Ti₂BO (R3̄m)
functional: r2SCAN meta-GGA
modulus of rigidity: 153 GPa
Young's modulus of elasticity: 374 GPa

Mo₄Cr₄Mn₄Si₂₃ (C2)
functional: r2SCAN meta-GGA
modulus of rigidity: 159 GPa
Young's modulus of elasticity: 381 GPa

RuOsTe₄ (P2₁/c)
functional: r²SCAN+rVV10
modulus of rigidity: 94 GPa
Young's modulus of elasticity: 228 GPa

Ni13Pt8Si2B6 (Fm-3m)
functional: r2SCAN meta-GGA
modulus of rigidity: 63 GPa
Young's modulus of elasticity: 176 GPa

MgHf₄Nb₆Sn₄C₈ (P2/m)
functional: r2SCAN meta-GGA
modulus of rigidity: 78 GPa
Young's modulus of elasticity: 197 GPa

HgPtS₂ (P2₁/c)
functional: r²SCAN+rVV10
modulus of rigidity: 24 GPa
Young's modulus of elasticity: 63 GPa

PbMgSe₂ (R3̄m)
functional: r²SCAN+rVV10
modulus of rigidity: 33 GPa
Young's modulus of elasticity: 84 GPa

La₄ZrN₅ (C2/m)
functional: r2SCAN meta-GGA
modulus of rigidity: 78 GPa
Young's modulus of elasticity: 195 GPa

Sr₂ZrGe₄O₁₂ (P4/nbm)
functional: r2SCAN meta-GGA
modulus of rigidity: 61 GPa
Young's modulus of elasticity: 158 GPa

MgZrZn₄ (F4̄3m)
functional: r2SCAN meta-GGA
modulus of rigidity: 32.4 GPa
Young's modulus of elasticity: 87.2 GPa

Al₄Mo₂O₉ (C2/m)
functional: r²SCAN+U
modulus of rigidity: 76 GPa
Young's modulus of elasticity: 200 GPa

Li₄DyAl₈ (I4/mmm)
functional: r2SCAN meta-GGA
modulus of rigidity: 46 GPa
Young's modulus of elasticity: 112 GPa

BaLu2Se4 (Pnma)
functional: r²SCAN+rVV10
modulus of rigidity: 34 GPa
Young's modulus of elasticity: 86 GPa

LiCaLuMg₃N₄ (Pc)
functional: r2SCAN meta-GGA
modulus of rigidity: 92 GPa
Young's modulus of elasticity: 218 GPa

Cu₂Ti₃O₈ (C2/m)
functional: r²SCAN+U+rVV10
modulus of rigidity: 68 GPa
Young's modulus of elasticity: 178 GPa

In₄Al₂S₉ (P2₁)
functional: r²SCAN+rVV10
modulus of rigidity: 18 GPa
Young's modulus of elasticity: 47 GPa

Li₃CoSn₂O₈ (P1̄)
functional: r2SCAN meta-GGA
modulus of rigidity: 52 GPa
Young's modulus of elasticity: 131 GPa

Sc₄SeS₄ (C222₁)
functional: r2SCAN meta-GGA
modulus of rigidity: 52 GPa
Young's modulus of elasticity: 128 GPa

Ir₂Ga (P2/m)
functional: r2SCAN meta-GGA
modulus of rigidity: 118 GPa
Young's modulus of elasticity: 309 GPa

YAlBr6 (P-1)
functional: r2SCAN meta-GGA
modulus of rigidity: 4 GPa
Young's modulus of elasticity: 9 GPa

Zn₂₃In₂O₂₆ (Amm2)
functional: r2SCAN meta-GGA
modulus of rigidity: 42 GPa
Young's modulus of elasticity: 115 GPa

BaCu₂O₄ (P4/mnc)
functional: r2SCAN meta-GGA
modulus of rigidity: 25 GPa
Young's modulus of elasticity: 67 GPa

Nb₄IrB₄ (Immm)
functional: r2SCAN meta-GGA
modulus of rigidity: 154 GPa
Young's modulus of elasticity: 389 GPa

Pd₃In₇ (Im3̄m)
functional: r2SCAN meta-GGA
modulus of rigidity: 43 GPa
Young's modulus of elasticity: 111 GPa

NaCaLa₄Pt₆As₆ (P3̄m1)
functional: r2SCAN meta-GGA
modulus of rigidity: 35 GPa
Young's modulus of elasticity: 93 GPa

CuAl₂SiO₆ (P1)
functional: r²SCAN+U
modulus of rigidity: 86 GPa
Young's modulus of elasticity: 230 GPa

TiTa₂N₃ (P6̄2m)
functional: GGA-PBEsol
modulus of rigidity: 218 GPa
Young's modulus of elasticity: 534 GPa

Zn₂Be₈Se₇S₃ (P1)
functional: r²SCAN+rVV10
modulus of rigidity: 52 GPa
Young's modulus of elasticity: 130 GPa

zinc-blende AlN
functional: r2SCAN meta-GGA
modulus of rigidity: 132 GPa
Young's modulus of elasticity: 328 GPa
experiment: AlN (P63mc): shear modulus = 131 GPa (ceramic, average over several tests, plate impact tests); AlN (phase not stated): Young's modulus = 320 GPa (ceramic, density 3.0 g/cm3)

Zn₅O₄S (I4̄)
functional: r2SCAN meta-GGA
modulus of rigidity: 40 GPa
Young's modulus of elasticity: 109 GPa

GaSbO₄ (P2₁/c)
functional: r²SCAN+rVV10
modulus of rigidity: 109 GPa
Young's modulus of elasticity: 279 GPa

GaBAs₂ (I4̄2d)
functional: r2SCAN meta-GGA
modulus of rigidity: 78 GPa
Young's modulus of elasticity: 185 GPa